## TaPt2Ni [Pmmn], (100) face, 8.8 Å thick
r²SCAN+rVV10 results
work function: 5.1 eV

## Ba3Sr3As4P2 [P-62m], Y at the Ba position (Y_{Ba}), on 1 of 9 sublattice sites
r2SCAN results
lattice constant a: 8.323 Å
lattice constant c: 6.383 Å
mean distance from the doped site to its 6 nearest neighbours: 3.011 Å
change in volume per atom: -2.447 %

## CdHgZnS3 [C2]
PBEsol results
hole mass (harmonic mean over directions): 0.652 m_e

## CoCuSn4 [P4/mmm], Fe at the Cu position (Fe_{Cu}), on 1 of 4 sublattice sites
r2SCAN results
substitution energy: 0.7 eV

## Ta3In [P4/mmm]
r2SCAN results
volume: 19 Å³ per atom

## Ni6Zn2Ge [P-62m]
PET-OMat-S (machine-learned potential) results
lowest optical phonon at the zone centre (negative if imaginary): 55.67 cm⁻¹

## TaWRu6 [P4/mmm]
SG4 results
density of states within about 0.4 eV of the Fermi level: 1.027 states/eV per atom

## SrMgZnF6 [P312]
PBEsol results
mean electron mass: 0.54 electron masses

## CdInAsS [R3m], Cu at the Cd position (Cu_{Cd}), on 1 of 7 sublattice sites
PBEsol results
substitution energy: 1.2 eV

## IrRh2Pt [P4/mmm], (110) face, 3.8 Å thick
TM results
density of states within about 0.2 eV of the Fermi level: 1.941 states/eV per atom

## Zr2TiSe6 [P-31m], nanosheet, thickness 1 layer
r²SCAN+D3(BJ) results
energy of formation: -1.4 eV per atom

## Rh2In2Sn [P-3m1], (10-10) surface, 11.5 Å film
r2SCAN results
density of states within about 0.2 eV of the Fermi level: 0.540 states/eV per atom

## Sr2IrNiO6 [I4/m], (100) face, 10.9 Å thick
PBEsol results
net moment: 0.3 μB per atom

## Ti5Mo3 [P4/mmm], (110) face, 6.7 Å thick
PBEsol results
work function: 4.7 eV

## LaRh3Ga2 [P6/mmm], neutral La-site vacancy (V_{La}), supercell of 36 atoms
r2SCAN results
mean outward shift of the defect site's first shell of neighbours: -0.076 Å
largest shift of a host atom: 0.950 Å

## Co5Pd [P-3m1]
r2SCAN results
energy of formation: 0.0 eV per atom

## Sc3Zn4Sn2 [P-62m]
PBEsol+SOC results
density of states within about 0.4 eV of the Fermi level: 0.470 states/eV per atom

## Zr3Mn2Zn [P4/mmm], (110) face, 6.8 Å thick
r2SCAN results
density of states within about 0.2 eV of the Fermi level: 0.822 states/eV per atom
spin polarisation near the Fermi level: -40.13 %
largest spin moment on one atom: 3.142 μB

## MnCl4 [P2/c]
r²SCAN+rVV10 results
largest spin moment on one atom: 2.827 μB

## Ba2UNiO6 [Fm-3m]
PBEsol results
energy of formation: -2.7 eV per atom

## ordered InSe0.75S0.25 [R3m], neutral In-site vacancy (V_{In}) (site 4 of 4), supercell of 32 atoms
rVV10 results
remark: doubtful
net spin moment of the cell: 0.197 μB
largest spin moment on one atom: 0.050 μB

## Sc5Si3 [P63/mcm]
rVV10 results
density of states within about 0.4 eV of the Fermi level: 0.699 states/eV per atom

## SrIrZn2 [R-3m], (11-20) surface, 4.3 Å film
r2SCAN results
work function: 3.1 eV

## LaRuNiAs2 [P4/nmm], (100) face, 8.5 Å thick
BEEF-vdW results
work function: 4.2 eV

## W3RuIr2 [P4/mmm], (101) face, 10.7 Å thick
r²SCAN+SOC results
surface energy: 3.4 J/m²

## ordered Sc4.5Al1.5N [P-3m1], neutral N-site vacancy (V_{N}), supercell of 28 atoms
r2SCAN results
density of states within about 0.4 eV of the Fermi level: 0.853 states/eV per atom

## Ni5GaSe8 [I-4m2], neutral Ni self-interstitial (Ni_{i}), 28-atom cell, chemical potentials of the pure elements
LDA results
remark: doubtful: it includes the strain energy of another functional's geometry
defect formation energy: 0.2 eV

## β-silicon nitride, Nb at the Si position (Nb_{Si}), Nb doping level: 4.17%
r²SCANh results
computed widest gap near the Fermi level: 2.056 eV
computed gap between filled and empty levels: 1.775 eV
net spin moment of the cell: 1 μB
observed: undoped Si3N4 (amorphous): band gap 5.0 eV (298 K)

## Cu2ZnSiO4 [C2/m], (010) surface, 7.0 Å film
HSE06 results
surface energy: 0.7 J/m²

## ordered In0.5Al0.5S [I4/mcm], neutral S-site vacancy (V_{S}), 32-atom cell, chemical potentials of the pure elements
PBEsol results
defect formation energy: 3.2 eV

## PdNiCu4 [P4/mmm], (110) surface, 9.4 Å film
r2SCAN results
remark: doubtful
density of states within about 0.2 eV of the Fermi level: 0.449 states/eV per atom

## La6BiSe5 [C2/m], Cl at the Se position (Cl_{Se}) (site 1 of 3), on 1 of 15 sublattice sites
HSE06 results
remark: doubtful: it includes the strain energy of another functional's geometry
substitution energy: 1.1 eV